First-principles data

## CaSnZr₂S₆ [P4/mmm, tetragonal]
DFT (PBE) results
calculated VBM–CBM gap: 0.47 eV

## HfWC [P3m1, trigonal]
r2SCAN meta-GGA results
calculated VBM–CBM gap: 0.00 eV

## Al₂B₃N₄P [R3m, rhombohedral]
r²SCAN+rVV10 results
calculated VBM–CBM gap: 0.00 eV

## PbSiGe₂ [P3m1, trigonal], +3.6% [112̄0]/[11̄00] shear strain
DFT (PBEsol) results
calculated VBM–CBM gap: 0.00 eV

## Sc₂InGaS₆ [P6̄m2, hexagonal]
DFT (PBE) results
remark: doubtful: the gap is so narrow that the bands may be crossed or inverted
calculated VBM–CBM gap: 0.12 eV

## MnSe [R-3m]
r2SCAN meta-GGA results
calculated VBM–CBM gap: 1.51 eV
experiment: MnSe (NaCl type, Fm-3m): band gap = 2.5 eV

## LuLiH₂F₂ [R3m, rhombohedral]
HSE06@PBE results
calculated VBM–CBM gap: 5.39 eV

## KBiHf₂O₆ [Amm2, orthorhombic], (001) plane strained biaxially by +3%
HSE06@PBE results
calculated VBM–CBM gap: 4.80 eV

## NiTiO2Br2, sheet
DFT (PBEsol) results
remark: doubtful: the gap is so narrow that the bands may be crossed or inverted
calculated VBM–CBM gap: 0.11 eV

## B2 caesium hydride
DFT (PBE) results
calculated VBM–CBM gap: 2.60 eV
experiment: CsH (Fm-3m): band gap = 4.4 eV (at zero pressure)

## SnSiO₄ [Cmmm, orthorhombic], +0.5% [100] uniaxial strain
DFT-LDA results
calculated VBM–CBM gap: 2.35 eV

## RbK₅Cl₆ [C2/m, monoclinic], (100) plane strained biaxially by +2.25%
PBE0 results
calculated VBM–CBM gap: 7.09 eV

## Sc₂Ge₂S₅ [P3̄m1, trigonal]
GW (G0W0 from PBE) results
calculated VBM–CBM gap: 1.26 eV

## Cd₂SeTe [P3m1, trigonal]
B3PW91 results
calculated VBM–CBM gap: 1.16 eV

## CdHgS₂ [P4̄m2, tetragonal]
DFT (PBE) results
calculated VBM–CBM gap: 0.21 eV

## HfVSe₄ [P2/m, monoclinic]
r²SCAN+rVV10 results
calculated VBM–CBM gap: 0.00 eV